* TiMoIr₆ (space group P6̄m2, #187): DFT (r2SCAN) states at the Fermi level 0.44 per eV per atom
* Sr2CaYS4 (space group P2/m): DFT (r2SCAN) states at the Fermi level 0.23 per eV per atom